First-principles data

GGA-PBEsol predicts that tetragonal KSbF6 in No. 132 has a volume per atom of 17 Å3/atom.
r2SCAN meta-GGA predicts that Cs2Rb2Fe3O5 in No. 2 has a total magnetic moment per atom of 0.0 μB per atom.
PET-OMat-S (machine-learned potential) gives Ag4S3 in No. 166 a volume per atom of 19 Å3/atom.
GGA-PBEsol predicts that MoZrS4 in No. 65 (at 1 GPa) has a volume per atom of 20 Å3/atom.
MACE-MPA-0 (machine-learned potential) gives AuCuSn8 in No. 21 (+2% uniaxial strain along [100]) a volume per atom of 26 Å3/atom.
PET-MAD-S 1.6 (machine-learned potential) gives AgF2 in No. 225 (remark: doubtful: it includes the strain energy of another functional's geometry) a formation energy from the elements of -1.2 eV per atom. Measurements on AgF2 (Pbca) find a formation enthalpy of -370 kJ/mol (298 K).
optB88-vdW gives hcp Ru in P63/mmc (-0.5% biaxial strain in the (0001) plane) a lowest optical-branch frequency at the BZ center (negative for an imaginary mode) of 186.3 1/cm.
PBE+D3(BJ) gives ZrW3S8 in No. 25 a volume per atom of 18 Å3/atom.
GGA-PBE gives MnFe2 in No. 69 (-0.8% biaxial strain in the (010) plane) a first-shell Fe bond distance (max.) of 2.442 angstrom and a (010) out-of-plane strain of 0.656 %.
r2SCAN meta-GGA predicts that ZrHfO4 in Pmmn (on the lattice of ZrTiO4) has a ⟨dNN⟩ of 2.042 angstrom and an avg. NN distance at the Hf site (4 neighbors) of 2.037 angstrom.
GGA-PBE gives La2CoAlO6 in No. 123 a total magnetic moment per atom of 0.1 μB per atom.
r2SCAN meta-GGA predicts that CaMoS2Cl in I-4m2 has a near-Fermi-level density of states (DOS, window half-width ≈ 0.2 eV) of 0.529 states/eV per atom.